First-principles data

r2SCAN+rVV10 predicts that a near-interface O dangling-bond defect (O bonded to two Hf) with additional H in a-HfO<sub>2</sub>/monolayer MoS<sub>2</sub> (at a depth of 1.2 Å in amorphous HfO<sub>2</sub> from interface 1) (remark: one site in one model; shallow levels aren't counted; a lower structure may be missing) has a q (stable for all E<sub>F</sub> in the 1L-MoS<sub>2</sub> gap) of 0.00 e.